Calculated properties

Q: What does a mean-field microkinetic model on optB88-vdW//rev-vdW-DF2 (worse than guessing on published processes) give for thermal (plasma-free) ALD of Mo on Mo(110), MoI4 + Si2H6 chemistry (doses: 10 Pa for 2 s then 100 Pa for 10 s, with 5 s purges) (remark: this model missed its lab check; self-limited growth)?
A: The net Mo gain per ALD cycle at a substrate temperature of 300 °C is 11 atoms/nm².